DFT results

Q: What does transition-state theory on optB88-vdW//r²SCAN+rVV10 give for the reaction C5H9O2* → C4H9* + CO2 at a full inhibitor layer of pivalic acid (bound by tBuCOOH → C5H9O2* + ½ H2; 3.8 per nm²) on Ru (0001), bare (1.57 nm² supercell) (remark: r2SCAN+rVV10 missed its lab check on layers' densities and losses; a higher saddle may lie on the way; faster ways of decomposing weren't searched; other bonds change too; the loss may only thin the layer; with estimated vibrations)?
A: The log10(net TOF / s⁻¹) at 150 °C, without competing reactions is -6.8, the log10(net TOF / s⁻¹) at 250 °C, without competing reactions is -3.0, the log10(net TOF / s⁻¹) at 350 °C, without competing reactions is -0.4 and the log10(net TOF / s⁻¹) at 450 °C, without competing reactions is 1.5.

Task: estimate the ωB97M-V//ωB97X-D3(BJ) result for the dipolar dissociation (DD) channel e⁻ + SiCl₂(NH₂) → [NH₂]⁻ + [SiCl₂]⁺ + e⁻ (gas phase) (remark: not checked against measurements).
Answer: 0 K thermochemical threshold energy 11.57 eV

Q: What does harmonic transition-state theory on optB88-vdW//rev-vdW-DF2 give for the elementary step *SiClOC(CH₃)(CHC(CH₃)(O)) → *SiOC(CH₃)(CHC(CH₃)(O)) + *Cl on the Si termination of PtSi(011) (cell axes b < a < c) (remark: the same calculation in rev-vdW-DF2 missed its lab check on barriers)?
A: The log10 of the forward rate coefficient in s⁻¹ at 200 °C is 7.7, the log10 of the forward rate coefficient in s⁻¹ at 300 °C is 8.5, the log10 of the forward rate coefficient in s⁻¹ at 400 °C is 9.1 and the 300 °C reverse rate constant per site at unit coverages, log10(k/s⁻¹) is 8.6.

Task: estimate the RPBE-D3//r²SCAN+rVV10 result for tricarbonyl(1,3-cyclohexadiene)ruthenium adsorbed on dried amorphous SiO2, with strained, exposed Si and 1.4 free OH per nm² (coverage 0.69 per nm², intact) (remark: the same calculation in r2SCAN+rVV10 missed its lab check; one small patch, and a learned potential made the glass; the surface is metastable, as it has a lower form).
Answer: adsorption energy (negative if bound) -0.76 eV

Q: What does DD-PBE0 give for O_i in a-InGaZnO₄ (at a site where it rests at charge 0 as a peroxide ion, with O bonded to Zn at 1.97 Å, Zn at 2.02 Å, In at 2.52 Å, and O bonded to Ga at 1.92 Å, In at 2.23 Å) (remark: a learned potential made the glass; not checked against measurements, and a related check on crystals missed; one site in one model)?
A: The (0/−2) level's depth below the conduction band minimum is 1.21 eV and the (0/−2) level relative to the valence band maximum is 2.21 eV.

Task: estimate the optB88-vdW//rev-vdW-DF2 result for the ScI₂ + H → ScI + HI reaction with all species adsorbed on Al/Sc-terminated Al₃Sc(111) (remark: the same calculation in rev-vdW-DF2 missed its lab check; no saddle, and the path may rise further; the top lies below the separated reactants or products).
Answer: energy barrier of the proposed pathway from the isolated adsorbed reactants 2.54 eV

Task: estimate the r²SCAN+rVV10 result for Zn/O co-substituted zinc-blende AlN with cation-site Zn and anion-site O fractions of 8.33% and 8.33% respectively (σ = 0, single SQS configuration, Al₄₄Zn₄N₄₄O₄).
Answer: effective coordination number around N 4.0 and average first-shell bond length of N 1.889 Å

Task: estimate the rev-vdW-DF2 result for CHC adsorbed on Rh(211) (surface cell area 1.07 nm²) (remark: the surface itself rearranges).
Answer: mean reaction energy per adsorbate for forming the adlayer from CH₄(g) and H₂(g), at 8.4 nm⁻² 2.48 eV, mean reaction energy per adsorbate for forming the adlayer from CH₄(g) and H₂(g), at 9.4 nm⁻² 2.59 eV and mean reaction energy per adsorbate for forming the adlayer from CH₄(g) and H₂(g), at 11.2 nm⁻² 2.98 eV

Q: What does transition-state theory on optB88-vdW//r²SCAN+rVV10 give for bis(tert-butylimido)bis(dimethylamido)molybdenum adsorbed on a full inhibitor layer of acetic acid (bound by AcOH → C2H3O2* + ½ H2; 5.6 per nm²) on bare TiN(100) (1.78 nm² cell, gas at 10 Pa) (remark: not checked against measurements; its electronic state is in doubt; with estimated vibrations)?
A: The log₁₀ of the equilibrium fractional surface coverage of the undissociated molecule at 250 °C, reactions excluded is -8.8.

Task: estimate the r²SCAN+rVV10 result for a single Ni adatom on Si(100)-(2×1), with one H on each dimer atom.
Answer: nearest-neighbour distance to H at the saddle point for the most facile hop 1.81 Å, elevation above the unadsorbed surface's outermost atom at the activated state of the easiest hop -1.56 Å and size of the adatom's Hirshfeld spin moment at the activated state of the easiest hop 0.00 μB

Q: What does HSE06 give for diffusion of the Ge_Al-V_Al complex in θ-Al₂O₃ (C2/m) (path: the lowest for long-range travel along one line, charge -2) (remark: not checked against measurements)?
A: The migration energy barrier is 3.13 eV, the migration volume ΔVm = ∂Em/∂P is -2.0 Å^3, the strain derivative of the migration barrier for biaxial strain in the (001) plane (tensile positive) is -23 meV/% and the strain derivative of the migration barrier for uniaxial stress along [100] (tensile strain positive) is 81 meV/%.

Q: What does B2GP-PLYP-D3(BJ)//ωB97X-D3(BJ) give for dissociative electron capture by AuH yielding Au⁻ + H in the gas phase (remark: not checked against measurements)?
A: The 0 K thermochemical threshold energy is 0.81 eV.

Task: estimate the scalar-relativistic r²SCAN result for a neutral In atom interacting with a neutral Pb atom in vacuum (energetically most favorable electronic state identified).
Answer: highest occupied molecular orbital (HOMO) energy at r = 1.5 Å -5.18 eV, highest occupied molecular orbital (HOMO) energy at r = 1.6 Å -5.00 eV, highest occupied molecular orbital (HOMO) energy at r = 1.8 Å -4.71 eV, highest occupied molecular orbital (HOMO) energy at r = 2 Å -4.46 eV, highest occupied molecular orbital (HOMO) energy at r = 2.2 Å -4.26 eV and highest occupied molecular orbital (HOMO) energy at r = 2.4 Å -4.46 eV

Task: estimate the a collision-limit estimate on PBE0-D3(BJ) result for the gas-phase reaction Os(CO)3 → Os(CO)2 + CO (remark: not checked against measurements; spin-orbit coupling is treated only roughly; a ground state's spin is unsure).
Answer: log₁₀ of the upper-bound high-pressure-limit rate coefficient in s⁻¹ at 200 °C -8.5, log₁₀ of the upper-bound high-pressure-limit rate coefficient in s⁻¹ at 300 °C -4.1 and log₁₀ of the upper-bound high-pressure-limit rate coefficient in s⁻¹ at 400 °C -1.1

Q: What does PBE0-D3(BJ)/SMD//B3LYP-D4 with no outer waters give for the aqueous conversion of [WO2(C3H2O4)(OH)2]²⁻ (distorted octahedral, singlet, ligand bound by 2 carboxyl O) to [WO3(C3H2O4)]²⁻ (trigonal bipyramidal, singlet, ligand bound by 2 carboxyl O) (balanced by liquid water; ligand, in any protonation state: malonate) (remark: not checked against measurements)?
A: The standard Gibbs free energy change at 25 °C is 7.5 kJ/mol.

Q: What does r2SCAN give for NiSi (MnP prototype), (110) twin boundary, N interstitial (most stable interstitial site, solute coverage of 1 atom per 0.68 nm²) (remark: not checked against measurements)?
A: The E_segr vs interstitial solute in bulk NiSi (<0 = bound) is -0.49 eV.

Q: What does HSE06 give for interstitial O in a stack of amorphous SiO2 between W(110) electrodes with 1.8 more O per nm² (1.2 Å from the electrode's outer plane at interface 1, 8.8×10¹³ per cm²) (remark: one site in one model)?
A: The number of electrons the electrode gains from the defect, from Bader analysis is -1.10 and the net Bader charge of the O atom is -1.19 e.

Task: estimate the r²SCAN+rVV10 result for t-phase ZrO₂ (space group P42/nmc) with 12.5 cation% Ge (σ = 0, single SQS configuration, Zr₂₈Ge₄O₆₄) (remark: the tetragonal cell is distorted, and is tetragonal only on average).
Answer: mean qB(Ge) 2.52 e, mean qB(Zr) 2.69 e and mean qB(O) -1.34 e

Task: estimate the r²SCAN-D4//ωB97X-D3(BJ) result for the gas-phase dissociative electron attachment e⁻ + ZnCl(iPr-amd) → ZnCl⁻ + iPr-amd (iPr-amd: N,N'-diisopropylacetamidinato) (remark: not checked against measurements).
Answer: 0 K thermochemical threshold energy 1.57 eV

Q: What does HSE06 (relaxed in HSE06) give for F on O's site in amorphous In-Ga-Zn oxide (In:Ga:Zn = 2:3:1) (at an O site originally bonded to In at 2.05 Å, In at 2.08 Å, In at 2.11 Å, Fermi level at the conduction band minimum, against ½F2 and ½O2) (remark: a learned potential made the glass; not checked against measurements; one site in one model; the glass itself moved as HSE06 relaxed it)?
A: The E_form, charge state +1 is -1.25 eV.

Task: estimate the LAK with a full core hole on r²SCAN geometries result for an O atom (neighbours Zn at 1.92 Å (which has 4 O), Zn at 2.09 Å (4 O), In at 2.25 Å (6 O), In at 2.36 Å (6 O)) in a-In-Zn-O (cation ratio In:Zn = 1:1) (melt-quench model no. 1, without defects, 1 eV smearing, energy calibration from the experimental ZnO peak position) (remark: not checked against measurements; a learned potential made the glass).
Answer: oxygen K-edge photoabsorption cross section at peak 1 of 3 1.04 Mb, O K-edge absorption cross section at the 2nd of 3 peaks 0.72 Mb and O K-edge XANES peak cross-section (peak 3 of 3) 0.38 Mb

Task: estimate the r2SCAN result for near-interface oxygen vacancy in a-HfO₂/a-InGaZn₄O₇ (6.6 Å from interface 2 in a-InGaZn₄O₇, coordinated by 1 Ga, 1 In and 2 Zn) (remark: one site in one model; a lower structure may be missing; the same calculation in HSE06 missed its lab check).
Answer: Hubbard U of the defect level, U_eff, with q = +1 as the middle charge state -1.11 eV

Q: What does r²SCAN+rVV10 give for one Bi atom on free-standing graphene with a trivacancy (where it lands, in a periodic sheet of 69 atoms)?
A: The work function of the atom-bearing side is 4.34 eV.

Q: What does HSE06 give for an oxygen–zirconium divacancy (VO–VZr) in ordered Hf₀.₅Zr₀.₅O₂ (Pc) (polar orthorhombic phase, Hf and Zr in alternate (001) planes, charge -1, spin 1/2, on the O site with 1 Hf and 2 Zr at a mean 2.11 Å, about C1 symmetry, nucleus: O with 2 Hf at 2.04 to 2.14 Å and 1 Zr at 2.07 Å, 2.73 Å from the atom with the most spin) (remark: this charge is never the stable one)?
A: The smallest-magnitude principal value of the ¹⁷O hyperfine tensor is -0.73 MHz, the ¹⁷O HFC principal value Aii (second largest in magnitude) is -1.13 MHz, the principal component of A(¹⁷O) with the largest absolute value is -9.24 MHz and the A_iso^core(¹⁷O) is 2.11 MHz.